Simulation summary

| Formula | Case | Functional | Remark | Result |
|---|---|---|---|---|
| beta-Ga2O3 | C_{O}–Li_{i} pair, O site (3 × Ga, 1.84–1.94 Å), q = +1 | r²SCAN | - | Bader charge of one O atom 4.5 Å from the defect center -1.30 e |
| hydroxyl-terminated bixbyite In2O3(111) with 3.4 bridging OH groups per square nanometer | surface O atom (bonded to 2 In, and to Hf of the adsorbate; 0.4 Å below the adsorbate-free surface's top heavy atom) beside reacted Hf(NMe2)4 (turned into C8H25HfN4 (with H from the slab, on In and O)), coverage 0.56 × 10¹⁴ cm⁻² | r2SCAN on r2SCAN+rVV10 geometries | other products may be lower | ground-state q_Bader(O) -1.30 e; final-state partial charge on O from Bader analysis, including the charge of the core hole -0.82 e |
| (101) surface of α-cristobalite SiO2 with a single-silanol density of 4.9 nm⁻² | surface O atom (bonded to Si, and to Sb of the adsorbate; 0.3 Å below the adsorbate-free surface's top heavy atom) beside the adsorbed product of the step O-SbCl2* + H → O-SbCl* + HCl (earlier: SbCl3 binds at O-H and loses Cl as HCl), coverage 0.61 × 10¹⁴ cm⁻² | r2SCAN on r2SCAN+rVV10 geometries | the product may have lower forms; less sure, as electrons probably drifted into a level that the hole pulls down | final-state partial charge on O from Bader analysis, including the charge of the core hole -0.85 e |
| Ru(0001)-p(2×2)-O (θ = 1/4, hcp sites) | surface O atom (bonded to 3 Ru, and to Hf of the adsorbate; 0.3 Å above the adsorbate-free surface's top heavy atom) beside reacted Hf(MeCp)2Me(OMe) (split into C13H17HfO (on O) and CH3 (on Ru)), coverage 0.57 × 10¹⁴ cm⁻² | r2SCAN on r2SCAN+rVV10 geometries | other products may be lower | ground-state q_Bader(O) -1.10 e; final-state partial charge on O from Bader analysis, including the charge of the core hole -0.76 e |